Task: estimate the DFT-HSE06 result for the rhodium interstitial in wurtzite GaN (net spin 1 μB at charge 0 and 0 μB at charge -1, in a metastable form at charge 0).
Answer: transition level above valence band (0/-1) 2.53 eV and transition level below conduction band (0/-1) 0.69 eV

Task: estimate the a mean-field microkinetic model on r2SCAN+rVV10//rev-vdW-DF2 (worse than guessing on published processes) result for thermal ALD of Mo3Si on Si-terminated Mo3Si(110) from MoO2Br2, then SiCl4, then H2 (doses: 10 Pa for 2 s then 100 Pa for 10 s then 100 Pa for 10 s, with 5 s purges) (remark: this model missed its lab check; saturation is unsure, as dense layers rebuild the surface; self-limited growth, with solid SiO2 favoured).
Answer: net Mo growth per cycle (300 °C) 0.43 atoms/nm² and net Si growth per cycle (300 °C) 0.19 atoms/nm²

Task: estimate the HSE06 (relaxed in HSE06) result for interstitial oxygen in amorphous indium gallium zinc oxide (In:Ga:Zn = 1:2:1) (at a site where it rests at charge 0 as a peroxide ion, with O bonded to Ga at 1.97 Å, Zn at 2.06 Å, and O bonded to In at 2.15 Å, In at 2.16 Å, Fermi level at the conduction band minimum, against ½O2) (remark: a learned potential made the glass; not checked against measurements, and a related check on crystals missed; one site in one model).
Answer: formation energy (charge 0) 0.69 eV, formation energy (charge -1) 0.55 eV and formation energy (charge -2) -1.00 eV

Q: What does r2SCAN-D4/SMD//B3LYP-D4 give for the formation of SiCl(OH)(SiH3)2 and SiH4 from HCl and Si(OH)(SiH3)3 in aqueous solution (undissociated molecules at 1 mol/L in pure water, no explicit solvent) (remark: checked against only a few measurements)?
A: The Gibbs energy of reaction at 25 °C is -97.9 kJ/mol.

Q: What does r2SCAN+rVV10//rev-vdW-DF2 give for the reaction HBr* + O* → OH* + Br* on Mo(111) (remark: the same calculation in rev-vdW-DF2 missed its lab check; the top lies below the separated reactants or products)?
A: The activation barrier from the separately adsorbed reactants is -0.01 eV.

Q: What does DFT-r2SCAN give for a Hf atom (bonded to 8 O at 2.10 to 2.35 Å; 5.3 Å into the amorphous HfO2 from the electrode's outer plane) in a stack of amorphous HfO2 capacitor with TaN(001) electrodes and 4.8 excess O atoms per nm² (remark: one small model of the interface; the stack has a lower, rebuilt form)?
A: The Bader charge of Hf (ground state) is 2.66 e.

Q: What does a collision-limit estimate on ωB97M(2)//PBE0-D3(BJ) give for the gas-phase reaction SiCl3(OSiH3) → SiCl3 + OSiH3 (remark: not checked against measurements)?
A: The log10 of an upper bound on the high-pressure rate constant in s⁻¹ (200 °C) is -43.7, the log10 of an upper bound on the high-pressure rate constant in s⁻¹ (300 °C) is -32.8 and the log10 of an upper bound on the high-pressure rate constant in s⁻¹ (400 °C) is -25.1.

Q: What does DFT-r2SCAN give for an O atom (of a hydroxyl; neighbours Ga at 1.88 Å (which has 4 O), Zn at 2.28 Å (5 O), In at 2.31 Å (3 O); H at 1.021 Å; 1.02 Å from the defect) at interstitial H (charge -1; as a hydroxyl; nearest metals Ga at 2.3 Å, Ga at 2.5 Å, Zn at 2.8 Å, In at 2.9 Å and In at 3.0 Å) in InGaZnO4 in the amorphous phase (remark: not checked against measurements; a learned potential made the glass; it may ionize in a larger cell; metals trap two of the electrons, and in HSE06 such forms are almost never as stable as charge +1; includes a lasting rearrangement of the glass; without the cell's charged background, about 0.2 eV higher per unit of positive charge; with the core hole its sign may differ)?
A: The initial-state O 1s binding-energy shift (relative to its element's mean in the defect-free film) is 0.76 eV and the initial-state O 1s binding-energy shift (relative to the same atom without the defect) is 0.43 eV.